Q: What does HSE06 with spin-orbit coupling give for Cs₃Au₃Bi₂ (Cmce)?
A: The HSE06+SOC band gap is 1.54 eV, the valence-band-edge spin splitting calculated with HSE06 is 0.000 meV, the VBM k-linear spin-splitting strength (HSE06+SOC) is 0.00 eV Å, the Rashba contribution to the spin texture at the valence band edge (HSE06) is 0.00 %, the CBM spin splitting (HSE06) is 0.000 meV and the CBM k-linear spin-splitting strength (HSE06+SOC) is 0.00 eV Å.